cobalt pentlandite (Co9S8): theory against experiment

Band gap. Calculations give 0.00 eV with r2SCAN, 0.00 eV with HSE06, 0.00 eV with WC, 0.00 eV with revTPSS, 0.00 eV with LDA, 0.00 eV with LAK, 0.00 eV with PBE, 0.00 eV with PBEsol, 0.00 eV with r²SCAN+rVV10 and 0.00 eV with TPSS. In the lab it is 0 eV (metallic, no gap).

Lattice constant a. Calculations give 9.789 Å with PBE and 9.716 Å with r2SCAN. In the lab it is 9.926 Å (cubic, Co-poor limit) and 9.93 Å (X-ray powder diffraction).

Cohesive energy. Calculations give 4.58 eV/atom with PBE, 4.54 eV/atom with r²SCAN+rVV10, 3.91 eV/atom with the RPA on formation and cohesion (on r²SCAN's orbitals) and 4.32 eV/atom with r2SCAN. Experiment gives 4.23 eV per atom.